{"formula": "ferroelectric lithium niobate", "sg": "R3c", "case": "F_O center", "xc": "r2SCAN", "Bader charge of the F atom (defect charge +1) [e]": -0.81}
{"formula": "CNH adsorbed on N/Ti-terminated TiN(100)", "xc": "rev-vdW-DF2", "remark": "this method missed its lab check", "formation energy (against CH4(g), NH3(g) and H2(g)) [eV]": 2.77}
{"formula": "gaseous In(MeCp)", "case": "name: (methylcyclopentadienyl)indium", "xc": "ωB97M-V without VV10//ωB97X-D3(BJ)", "dipole moment [D]": 0.66}
{"formula": "gas-phase reaction Ga(tBu)3 → Ga(tBu)2 + tBu", "xc": "a collision-limit estimate on ωB97M(2)//PBE0-D3(BJ)", "remark": "not checked against measurements", "log10 of an upper bound on the high-pressure rate constant in s⁻¹ (200 °C)": -7.1, "log10 of an upper bound on the high-pressure rate constant in s⁻¹ (300 °C)": -2.2, "log10 of an upper bound on the high-pressure rate constant in s⁻¹ (400 °C)": 1.3}
{"formula": "amorphous WO₃ with 4.1 OH/nm² (model of the native oxide on W)", "case": "reaction OH* + BuSH → SBu* + H2O (BuSH = butanethiol), in-plane cell area 1.46 nm², pressure of the gas 10 Pa", "xc": "transition-state theory on rev-vdW-DF2//r²SCAN+rVV10", "remark": "this method missed its lab check on sticking probabilities; an upper limit; from a constrained structure, not a true saddle; one patch of a glass that a learned potential made; with estimated vibrations", "log10 of the net rate per site in s⁻¹, ignoring competing reactions (150 °C)": -7.2, "log10 of the net rate per site in s⁻¹, ignoring competing reactions (250 °C)": -5.9, "log10 of the net rate per site in s⁻¹, ignoring competing reactions (350 °C)": -4.9, "log10 of the net rate per site in s⁻¹, ignoring competing reactions (450 °C)": -4.2}
{"formula": "gas-phase dissociative ionization e⁻ + AlMe2(OSiH3) → AlMe(OSiH3) + CH3⁺ + 2 e⁻", "xc": "B2GP-PLYP-D3(BJ)//ωB97X-D3(BJ)", "remark": "not checked against measurements", "thermochemical threshold energy at 0 K [eV]": 13.22}
{"formula": "isolated neutral Li–Ni diatomic system", "case": "lowest-energy state found, with respect to the isolated atoms", "xc": "scalar-relativistic PBE0", "remark": "not checked against measurements", "interaction energy (1.3 Å apart) [eV]": 3.147, "interaction energy (1.4 Å apart) [eV]": 1.713, "interaction energy (1.5 Å apart) [eV]": 0.634, "interaction energy (1.6 Å apart) [eV]": -0.144, "interaction energy (1.8 Å apart) [eV]": -1.101}
{"formula": "isolated neutral Hf–Bi diatomic system", "case": "collision: head-on, energy: CM frame, electronic state: lowest found", "xc": "scalar-relativistic r²SCAN", "remark": "not checked against measurements", "distance of closest approach (at 300 eV) [Å]": 1.033, "distance of closest approach (at 1000 eV) [Å]": 0.783, "distance of closest approach (at 3000 eV) [Å]": 0.591}
{"formula": "gallium arsenide (GaAs)", "sg": "F4̄3m", "case": "lattice As atom given an initial recoil energy, primary knock-on atom with 4 bonds to gallium, 0 K simulation cell of 144 atoms, launched roughly 3° off [1̄1̄1̄] and 3° from head-on toward a bonded neighbor, launch line passing 0.1 Å from the gallium atom 2.5 Å ahead", "xc": "r²SCAN molecular dynamics", "farthest excursion of the struck atom (after a recoil of 6.91 eV) [Å]": 0.79, "farthest excursion of the struck atom (after a recoil of 8.29 eV) [Å]": 0.94, "farthest excursion of the struck atom (after a recoil of 9.95 eV) [Å]": 0.89, "farthest excursion of the struck atom (after a recoil of 10.9 eV) [Å]": 0.92, "farthest excursion of the struck atom (after a recoil of 11.9 eV) [Å]": 0.94}
{"formula": "isolated neutral Br–Tl diatomic system", "case": "screened-to-unscreened ratio of the internuclear potential, for the lowest state found", "xc": "scalar-relativistic r²SCAN", "remark": "not checked against measurements", "screening function (0.8 Å apart)": 0.0125, "screening function (0.9 Å apart)": 0.00867, "screening function (1 Å apart)": 0.00601}
{"formula": "Si0.5Ge0.5(100), with OH on each dimer's Si and H on its Ge, on alternate sides of the row", "case": "etch step (*Ge)(*GeH)(*Si)Si(OH) + HBr(g) → (*GeH)(*Si)SiBr(OH) + *GeH (HBr breaking the Si-Ge back bond), at the Si that starts bonded to O at 1.66, Si at 2.36, Ge at 2.39 and Ge at 2.47 Å, whose 2.39 Å bond breaks, 1.22 nm² cell", "xc": "HSE06-D3(BJ)//r²SCAN+rVV10 with a ωB97M-V cluster correction", "remark": "not checked against measurements; one random arrangement of the alloy", "adsorption energy before reaction (negative if bound) [eV]": -0.43}
{"formula": "gas-phase dissociative electron attachment e⁻ + GeMe3(vinyl) → GeMe3⁻ + C2H3", "xc": "PBE0-D3(BJ)//ωB97X-D3(BJ)", "remark": "not checked against measurements", "thermochemical threshold energy at 0 K [eV]": 2.57}
{"formula": "SiI₄/Si(100)-(2×1)-H (one H bonded to each dimer atom)", "case": "intact molecule, surface coverage 0.85 nm^-2", "xc": "r²SCAN+rVV10", "shortest nonbonded distance from adsorbate I to surface H [Å]": 3.22, "largest change in I-Si bond length on adsorption [Å]": 0.004}
{"formula": "pristine W(110)", "case": "Cl atom (bonded to 3 W of the surface; one of 2 alike) of reacted MoOCl4 (split into Cl2Mo (on W), O (on W) and 2 × Cl (on W)), coverage = 0.88/nm2", "xc": "r²SCAN ΔSCF on r²SCAN+rVV10 geometries", "remark": "its lab check passed, but had no case like this; other products may be lower", "core-level Cl 2p3/2 binding energy (from the Fermi level, calibrated to one measured line) [eV]": 199.44}
{"formula": "bare (0001) surface of α-Al₂O₃", "case": "Cl atom (in CH3Cl2Si; bonded to Si, and to Al of the surface) of reacted SiMeCl3 (split into CH3Cl2Si (on Al and O) and Cl (on Al)), coverage = 0.73/nm2", "xc": "PBEsol ΔSCF on r²SCAN+rVV10 geometries", "remark": "not checked against measurements; other products may be lower", "core-level Cl 2p3/2 binding-energy shift (relative to Cl bonded to Si in gaseous SiMeCl3) [eV]": -0.68}
{"formula": "dehydrated surface of amorphous SiO₂ bearing strained, exposed Si centers and 1.4 free OH groups per square nanometer", "case": "reaction Ru(tmm)(CO)3 → Ru(tmm)(CO)2* + CO (Ru(tmm)(CO)3 = tricarbonyl(trimethylenemethane)ruthenium) at a full inhibitor layer of aniline (bound by aniline → C6H6N* + H*; 1.4 per nm²), in-plane cell area 1.45 nm², pressure of the gas 10 Pa", "xc": "transition-state theory on ωB97M-V//r²SCAN+rVV10", "remark": "not checked against measurements; an unconfirmed saddle; one patch of a glass that a learned potential made; the slab has a lower form; with estimated vibrations", "log10 of the net rate per site in s⁻¹, ignoring competing reactions (150 °C)": -13.8, "log10 of the net rate per site in s⁻¹, ignoring competing reactions (250 °C)": -11.3, "log10 of the net rate per site in s⁻¹, ignoring competing reactions (350 °C)": -9.7}
{"formula": "an intermediate of the gas-phase oxidative addition Ru(CH2CHCH2)2 + SiH2Cl2 → RuH(CH2CHCH2)2(SiHCl2)", "case": "singlet, with both the old and the new bonds", "xc": "PBE0-D3(BJ)//ωB97X-D3(BJ)", "remark": "not checked against measurements", "enthalpy at 298 K relative to the separated reactants [kJ/mol]": -170.0}
{"formula": "4H-silicon carbide", "case": "O_C-Vac_C, 4H polytype, charge +1, spin 1/2, on the hexagonal site of C and the quasi-cubic site of C, about Cs symmetry, nucleus: Si with 4 C at 1.88 to 1.90 Å, 3.06 Å from the atom with the most spin, mean of 2 alike", "xc": "HSE06", "remark": "the isotropic part lacks core polarization", "isotropic ²⁹Si hyperfine coupling a [MHz]": -20.4, "axial ²⁹Si hyperfine coupling b (A∥ = a + 2b) [MHz]": -2.44}
{"formula": "Ti2TlC", "sg": "P63/mmc", "case": "r2SCAN structure", "xc": "LAK + Boltzmann transport with a constant mean free path", "remark": "not checked against measurements", "transverse orbital magnetoresistance Δρ/ρ (averaged over three axes, with field times mean free path at 100 T nm) [%]": 1.2, "transverse orbital magnetoresistance Δρ/ρ (averaged over three axes, with field times mean free path at 1000 T nm) [%]": 38, "longitudinal orbital magnetoresistance Δρ/ρ (averaged over three axes, with field times mean free path at 100 T nm) [%]": 0.18, "longitudinal orbital magnetoresistance Δρ/ρ (averaged over three axes, with field times mean free path at 1000 T nm) [%]": 3.9}
{"formula": "loss of I⁻ from gaseous PtI₄⁻ to give PtI₃", "xc": "ωB97M-V//ωB97X-D3(BJ)", "remark": "not checked against measurements", "dissociation energy at 0 K [eV]": 2.61}
{"formula": "GaN (wurtzite), Mg content 8.33% and Si content 8.33% of cation sites", "case": "(0001) layer biaxially strained by 0%, one Ga₄₀Mg₄Si₄N₄₈ quasirandom cell, no configurational averaging", "xc": "r2SCAN", "remark": "the same calculation in r2SCAN+rVV10 missed its lab check", "optical permittivity perpendicular to c": 5.20, "optical permittivity along c": 5.36}
{"formula": "gaseous Ti(NH2)3(NMe2)⁺", "case": "doublet, cation of: triamido(dimethylamido)titanium", "xc": "ωB97X-D3(BJ)", "shortest Ti-N distance (center to ligand) [Å]": 1.851, "longest Ti-N distance (center to ligand) [Å]": 2.103, "smallest N-Ti-N angle [degrees]": 102, "largest N-Ti-N angle [degrees]": 115}
{"formula": "isolated neutral Na–Br diatomic system", "case": "for the lowest-energy unrestricted determinant found", "xc": "scalar-relativistic r²SCAN", "expectation value of S² (0.5 Å apart)": 0.00, "expectation value of S² (0.6 Å apart)": 0.00, "expectation value of S² (0.7 Å apart)": 0.00, "expectation value of S² (0.8 Å apart)": 0.00, "expectation value of S² (0.9 Å apart)": 0.00, "expectation value of S² (1 Å apart)": 0.00}
{"formula": "gas-phase reaction TeMe → Te + Me", "xc": "PBE0-D3(BJ)", "remark": "spin-orbit coupling is treated only roughly", "bond dissociation enthalpy at 298 K [kJ/mol]": 231.1, "reaction entropy at 298 K and 1 bar [J/(mol K)]": 115}